First-principles data

BiRuTa (F-43m, No. 216); PBEsol; atomic volume: 20.2 Å³/atom
Ba3GeO5 (P-43m); SevenNet-l3i5 (machine-learned potential); formation enthalpy: -2.45 eV atom⁻¹
NbLa2NaO6 (R3, No. 146); evGW0@PBEsol; theoretical energy gap: 6.21 eV
RaSrSTe (R3m); r2SCAN; electron effective mass m*: 0.42 m0
GaZn2SrSi (I4mm, No. 107); r2SCAN; lattice parameter a: 4.269 Å; lattice constant c: 10.67 Å; crystal density: 5.401 g/cm^3; ⟨d_NN⟩: 2.668 Å; smallest first-neighbour distance of gallium: 2.485 Å; distance from gallium to the furthest atom in its first coordination sphere: 2.578 Å
FrRb2Ag3Bi2 (R-3m); PET-MAD-S 1.6 (machine-learned potential); elastic tensor component C44: 12.47 GPa; Voigt-Reuss-Hill Poisson ratio ν_VRH: 0.275; longitudinal sound velocity v_l (polycrystalline): 2.151 km s⁻¹; polycrystalline shear wave velocity: 1.198 km s⁻¹; θ_D from elastic constants: 119.1 K
Ni4PtZr (F-43m, No. 216), at 7.5 GPa; LDA; density of states within about 0.2 eV of the Fermi energy: 0.984 states/eV per atom
Sc4PS4 (I4/m); PBEsol; atomic volume: 19.1 Å³/atom
Pt2TiS3Se3 (P3m1, No. 156), -3% biaxial strain in the (0001) plane; TM; density of states within about 0.2 eV of the Fermi energy: 0.096 states/eV per atom
Mn2N (P63/mmc), at 2 GPa; TM; atomic volume: 8.6 Å³/atom
GaAu4Hf (Cmmm, No. 65); HSE06; formation enthalpy: -0.39 eV atom⁻¹
Ca3S2Te (P-3m1); PBEsol; static dielectric constant ε_0: 12.6
TiGe3O8 (P2/m, No. 10); r2SCAN; lowest zone-center optical phonon frequency (negative if imaginary): 111.0 cm⁻¹; average lattice thermal conductivity at 300 K: 23.91 W/m-K; average κ_L at 300 K (isotopically pure): 24.56 W/m-K
Mg2Cd3STe4 (R3m, No. 160); PBEsol; bulk modulus B_0: 41 GPa
Mg2Hg2STe2Se (Amm2, No. 38); r2SCAN (remark: without LO-TO splitting); ω_max(Γ): 312 cm⁻¹
Al3Ga2P3Sb2 (R3m, No. 160), on the lattice of Ga2Al3P3As2; PBEsol; density of states within about 0.2 eV of the Fermi energy: 0.075 states/eV per atom
Ag2Ru4WTa (C2/m, No. 12); r²SCAN+SOC; density of states within about 0.2 eV of the Fermi energy: 0.756 states/eV per atom
Sr2NaAsO (P4/mmm, No. 123); HSE12s; theoretical energy gap: 1.16 eV
HfMoSn (I4/mmm); r²SCAN+SOC; theoretical energy gap: 0.00 eV
InAgGeSe4 (I-4, No. 82); PBEsol0; theoretical direct band gap: 2.406 eV
AgCaSi3 (I4mm, No. 107); PET-MAD-S 1.6 (machine-learned potential); Hill shear modulus: 20.83 GPa; E_VRH: 57.42 GPa; elastic tensor component C11: 94.27 GPa; elastic tensor component C12: 75.95 GPa; elastic tensor component C13: 60.20 GPa; elastic tensor component C33: 131.2 GPa
Zn2HgMgTe4 (P3m1, No. 156); HSE06; electron effective mass m*: 0.10 m0
Pd3Ir2 (C2/m, No. 12); OFR2; atomic volume: 14.4 Å³/atom
SnNiCoMn (F-43m, No. 216), on the lattice of MnCoNiAl; r2SCAN; ⟨d_NN⟩: 2.482 Å; mean bond length between the Sn site and its 8 nearest neighbours: 2.482 Å